MS-PBEl gives a neutral Mo-on-Se antisite (next to 2 Mo and 1 Pt) in a sheet of PtVMoSe6 (27-atom cell) a density of states within about 0.4 eV of the Fermi level of 0.405 states/eV per atom. optB88-vdW gives a neutral B interstitial in Ba2Pd3AuSn4 [P-4m2] (30-atom cell) a density of states within about 0.4 eV of the Fermi level of 0.506 states/eV per atom. r2SCAN+rVV10 gives FeIr₄Co₃ [C2/m] a density of states within about 0.4 eV of the Fermi level of 1.161 states/eV per atom, a spin polarisation near the Fermi level of -9.12 % and a largest spin moment on one atom of 3.181 μB. PBEsol predicts that the Vac_Zr[0] defect in Zr₄IrGa [P4/mcc] (supercell size: 24 atoms) has a density of states within about 0.4 eV of the Fermi level of 1.135 states/eV per atom. PBEsol predicts that the Pd_Pt defect (site 2 of 2) in Pt₂Al [Pnma] (12.5% Pd doping) has a density of states within about 0.4 eV of the Fermi level of 0.360 states/eV per atom. r2SCAN+D3(BJ)-ATM gives the Ir_In[0] defect (site 1 of 2) in IrIn₈O₈ [I4/mmm] (supercell size: 34 atoms) a density of states within about 0.4 eV of the Fermi level of 0.047 states/eV per atom, a net spin moment of the cell of 0.000 μB and a largest spin moment on one atom of 0.000 μB. r2SCAN predicts that the Sc_Y defect in YPd₅Sn [P4/mmm] (12.5% Sc doping) has a density of states within about 0.4 eV of the Fermi level of 0.206 states/eV per atom. HISS gives CaMg₂LaAg₄ [R3̄m] a density of states within about 0.4 eV of the Fermi level of 0.465 states/eV per atom.